{"compound": "strontium lead telluride (Sr3PbTe4)", "space_group": "Pmmm", "method": "PET-MAD-S 1.6 (machine-learned potential)", "V/N [Å^3/atom]": 36.8}
{"compound": "Ir2Cu intermetallic", "space_group": "I4/mmm", "method": "DFT (LDA)", "D(E) averaged from about 0.2 eV below to about 0.2 eV above E_F [states/eV per atom]": 0.971, "average v_F [10⁵ m/s]": 3.930}